According to r2SCAN, Bi_As substitutional defect in the As core of a pure-edge Lomer dislocation in gallium arsenide (F$\bar{4}$3m, no. 216) (Burgers vector 1/2⟨110⟩, line along ⟨110⟩, glide plane (001), core structure: 5/7 ring, one defect per 16.0 Å of line) (remark: this method missed its lab check in Si; the clean dislocation would itself be charged; the crystal between the cell's cores is strongly sheared) has a defect–dislocation interaction energy at defect charge q = 0, with attraction counted as positive of 0.60 eV.
At the harmonic transition-state theory on optB88-vdW//rev-vdW-DF2 level, dissociation of adsorbed Al(Me-amd)(CH$_3$)$_2$ into adsorbed Al(CH$_3$)$_2$ and adsorbed Me-amd on the Al/Sc-terminated (111) surface of Al$_3$Sc (Me-amd: N,N'-dimethylacetamidinate) (remark: the same calculation in rev-vdW-DF2 missed its lab check on barriers) shows a log10 of the fraction of gas-phase collisions with the surface that lead to reaction at 300 °C of -0.4.
At the B3LYP-D4/C-PCM level, the second transition state in the aqueous cleavage of the Ge-O bond of Ge(OH)F2-OGe(OH)3 (a cluster model of GeO2) by HF2⁻ (3 further explicit waters, etchant at 1 mol/L, associative path; at this point: Ge-F forms and H transfer) shows a magnitude of the imaginary vibrational frequency of 72 cm-1.
At the PBEsol level, the band of the bend of NH bonded to Hf and N (the lower in wavenumber of 2 such; one mode per cell) at the reacting site after the step O-HfCl3* + Me2NNH2 → O-HfCl2(NHNMe2)* + HCl (earlier: HfCl4 binds at O-H and loses Cl as HCl) on (101)-oriented alpha-cristobalite SiO$_2$ with 4.9 Q3 Si-OH surface sites per nm² (lateral cell size 1.6 nm²) (remark: such values missed their lab check in r2SCAN+rVV10; the product may have lower forms; less sure, as it couples to atoms that were held) shows a harmonic wavenumber of 346 cm-1.
According to r2SCAN+rVV10 on rescaled rev-vdW-DF2 geometries, inward migration of O at the Si-terminated t-WSi$_2$(112) surface (weakest-bound of 4 O adatoms per supercell (4.8 atoms/nm²), from its preferred subsurface site in the top 2.15 Å to its preferred site 2.15 to 4.3 Å below the surface, others still adsorbed) (remark: not checked against measurements; a lower route may have been missed) has an overall energy barrier without zero-point correction of 2.76 eV.
According to LAK with a full core hole on r2SCAN geometries, an O atom (neighbours Zn at 1.93 Å (which has 4 O), Zn at 1.97 Å (4 O), In at 2.08 Å (5 O)) in amorphous In-Zn-O with In:Zn = 1:5 (undefected host, quenched structure no. 1, broadening width 1 eV, energies corrected to reproduce the experimental peak in ZnO) (remark: such values missed their lab check; a learned potential made the glass) has an O K-edge absorption onset at a cross section of 0.25 Mb of 531.15 eV, an absorption-weighted mean photon energy ⟨E⟩ at the O K edge from 528 to 548 eV of 538.34 eV, a X-ray absorption peak energy E$_p$ (O K edge, 1st of 3 peaks) of 534.5 eV, an energy position of oxygen K-edge XANES peak 2 of 3 of 539.6 eV and a photon energy at the 3rd of 3 O K-edge absorption maxima of 547.2 eV.
According to RPBE//r2SCAN+rVV10, the reaction NH3(g) → N(surface) + 3/2 H2(g) on N/NiSi(010) (coverage 14.2 atoms nm⁻², clean starting surface, Pnma cell with b shortest) (lateral cell area of 1.13 nm²) (remark: not checked against measurements; a rebuilt layer, which a real surface needn't reach; the starting surface has a lower form) has a mean reaction energy between zero coverage and this coverage of 0.50 eV.
At the HSE06-D3(BJ)//r2SCAN+rVV10 level, the etch step O3(g) → O (on 1 Se) + O2 (near the surface, with no covalent bond to it) (O3 breaking its O-O bond) on single-layer WSe$_2$ (lateral cell area of 1.51 nm²) (remark: not checked against measurements; a spin crossing wasn't calculated) shows a transition-state energy relative to the separated reactants of 0.71 eV.
According to HISS, Re on Al's site in α-Al2O3 (R-3c) (net spin 1 μB at charge +3 and 2 μB at charge +2) (remark: such values missed their lab check) has a full width at half maximum of the emission band at 0 K for electron capture at charge +3 of 0.76 eV.
At the HSE06 on r2SCAN geometries level, an O atom (bonded to 4 Ga at 1.86 to 2.34 Å) in a-Ga$_2$O$_3$ (melt-quench model no. 5, without defects) (remark: such values missed their lab check; a learned potential made the glass) shows a ¹⁷O C_Q of -2.69 MHz.
At the HSE06-D3(BJ) on r2SCAN+rVV10 geometries level, a single GaSe-type AlS layer on a single PtS$_2$ layer in parallel orientation and AbC BccB registry (stacking listed bottom to top, anions in uppercase, layers strained to a common in-plane lattice constant) (remark: not checked against measurements; sensitive to the layer spacing, which this method didn't relax) shows an energy relative to AbC AbbA stacking of 9.29 meV per unit cell.
According to HSE06-D3(BJ)//r2SCAN+rVV10, the ligand transfer O* + CF4 → O-CF3* + F*, which hands F to a top Ti atom (originally bonded to 5 O) on bare anatase TiO2(101) (1.55 nm² cell) (remark: not checked against measurements) has an E$_{ads}$ of the reactant prior to reaction (more negative = stronger binding) of -0.22 eV and a reaction energy with the separated reactants as the zero of energy of -1.20 eV.
At the rev-vdW-DF2 level, monatomic carbon adsorbed on the (110) facet of CoAl terminated by both Al and Co after uptake of 3.3 iodine adatoms per square nanometer (simulation cell of 0.91 nm² in the surface plane) (remark: this method missed its lab check on clean surfaces) shows a formation energy relative to CH$_4$(g) and H$_2$(g) of 1.55 eV and a change in E$_{ads}$ with respect to the pristine surface (positive = less strongly bound) of 0.08 eV.
At the LAK with a full core hole on r2SCAN geometries level, an O atom (neighbours Ga at 1.85 Å (which has 4 O), Zn at 1.93 Å (4 O), Zn at 1.94 Å (4 O)) in amorphous Ga-Zn-O with Ga:Zn = 1:2 (undefected host, quenched structure no. 7, broadening width 1 eV, energies corrected to reproduce the experimental peak in ZnO) (remark: such values missed their lab check; a learned potential made the glass) shows an O K-edge absorption onset at a cross section of 0.25 Mb of 532.02 eV, an absorption-weighted mean photon energy ⟨E⟩ at the O K edge from 528 to 548 eV of 538.35 eV, a X-ray absorption peak energy E$_p$ (O K edge, 1st of 2 peaks) of 535.1 eV and an energy position of oxygen K-edge XANES peak 2 of 2 of 542.3 eV.
At the PBEsol on r2SCAN+rVV10 geometries level, a free-standing (111) film of 6 cation layers cut from cubic (fluorite, Fm-3m) CeO2 (1×2 cell, bare, doped with 2 Gd for Ce and 1 O vacancy per 102 Å² cell, dopants in the outermost cation layer) (remark: the same calculation in r2SCAN+rVV10 missed its lab check) shows a segregation energy (mid-film reference, negative values favorable) of -0.100 eV per Gd.
At the transition-state theory on rev-vdW-DF2 level, a single Pd atom adsorbed on clean RuAl(110) (remark: the same calculation in r2SCAN+rVV10 missed its lab check on barriers) shows a jump rate per path along the easiest diffusion direction at 25 °C of 58000 s⁻¹, a jump rate per path along the easiest diffusion direction at 100 °C of 1.9e+06 s⁻¹, a jump rate per path along the easiest diffusion direction at 250 °C of 1.1e+08 s⁻¹ and a jump rate per path along the easiest diffusion direction at 400 °C of 9.8e+08 s⁻¹.
According to LAK on r2SCAN geometries, an In atom (bonded to 5 O; 3.86 Å from the defect) at an O vacancy (charge 0; the missing O was bonded to 2 In and 1 Ga; nearest metals In at 1.9 Å, In at 2.1 Å, Ga at 2.2 Å, In at 3.6 Å and In at 3.6 Å) in amorphous In-Ga oxide (In:Ga = 2:1) (remark: such values missed their lab check, which had only other elements; a learned potential made the glass; it may ionize in a larger cell) has a ¹¹⁵In quadrupolar coupling constant C_Q of -181 MHz.
At the r2SCAN level, wz-CdSe (P6_3mc) with 2.78% In substitution on the Cd sublattice, 4.9×10²⁰ cm⁻³ (periodically repeated neutral impurity, at the pure host's r2SCAN+rVV10 lattice constants, SOC not included) (remark: the same calculation in HSE06 missed its lab check) shows an E$_F$ − E$_V$ of 2.098 eV, an absorption-edge blueshift of 1.122 eV, an electron optical effective mass of 0.355 m_0 and an intraband plasma frequency of 1.38 eV.
According to transition-state theory on PBEsol, a lone Bi adatom at a square-microfaceted A step on Rh(111) (remark: the same calculation in r2SCAN+rVV10 missed its lab check on barriers) has a step-down hop rate per path at 25 °C of 950 s⁻¹, a step-down hop rate per path at 100 °C of 65000 s⁻¹, a step-down hop rate per path at 250 °C of 8e+06 s⁻¹ and a step-down hop rate per path at 400 °C of 1.1e+08 s⁻¹.
At the r2SCAN on HSE06 geometries level, Co replacing Ge (Co$_{\mathrm{Ge}}$) in tetragonal germanium dioxide (charge -2, spin 3/2, about D2h symmetry, nucleus: Ge with 6 O at 1.81 to 1.93 Å, 3.43 Å from the atom with the most spin, mean of 4 alike) shows an e²qQ/h of ⁷³Ge of 32.0 MHz and a ∫(ρ↑ − ρ↓) dV over the atom's Voronoi cell of 0.002 electrons.
At the r2SCAN level, carbon on the oxygen site with added hydrogen near the interface of a-Al$_2$O$_3$ on a-InGa$_3$Zn$_2$O$_8$ (a-InGa$_3$Zn$_2$O$_8$ side of interface 1, d = 1.8 Å) (remark: one site in one model; a metastable level in HSE06; the glass itself may hold the carrier; includes a wider rearrangement of the stack; its depth differs with its charge; the same calculation in HSE06 missed its lab check) shows a (+2/+1) charge transition level above the VBM of amorphous InGa$_3$Zn$_2$O$_8$ of 1.04 eV.
At the r2SCAN+rVV10 level, a tetragonal P4mm PbZr$_{0.5}$Ti$_{0.5}$O$_3$(001) ferroelectric capacitor with V(001) electrodes under short-circuit boundary conditions (16 cation planes thick, ending in (Zr,Ti)O2 below and PbO above, ordered alloy, bcc V strained to fit the film, single domain, polarized toward the top interface, planes counted from the interface that the polarization points away from) (remark: not checked against measurements; the electrode is strained by up to 5.3%) shows an out-of-plane polar cation–anion displacement in cation layer 1 of 0.45 Å, an out-of-plane polar cation–anion displacement in cation layer 2 of 0.51 Å, an out-of-plane polar cation–anion displacement in cation layer 3 of 0.38 Å, an out-of-plane polar cation–anion displacement in cation layer 4 of 0.51 Å, an out-of-plane polar cation–anion displacement in cation layer 5 of 0.38 Å and an out-of-plane polar cation–anion displacement in cation layer 6 of 0.51 Å.
According to RPBE//r2SCAN+rVV10, the reaction OH* + H2S → SH* + H2O (surface group's replacement) on OH-covered wurtzite ZnO(0001) with 5.6 bridging OH groups per nm² (1.08 nm² slab cell) (remark: not checked against measurements; a barrierless path may exist; a higher saddle may lie on the way; other bonds change too; the polar slab has an unscreened field; the product isn't quite the equation's; the saddle covers only a later part of the step) has an overall kinetic barrier for reaction and desorption (largest cumulative climb between any state and a later one) of 0.40 eV.
According to r2SCAN, C replacing O (C$_{\mathrm{O}}$) in monoclinic zirconia (P2$_1$/c, no. 14) (O site in a shell of 3 Zr, mean radius 2.09 Å, charge states +5 and +4 with net moments of 1 μB and 0 μB respectively, the +4 state being metastable) (remark: it has rearranged away from the named sites; one charge is never the lowest (negative U); the host also self-traps holes; such energies were too low in their lab check) has a photon energy of vertical emission on hole capture at charge +4, if radiative of 0.27 eV and a vertical optical ionization energy, hole to the valence band, initial charge state +5 of 3.38 eV.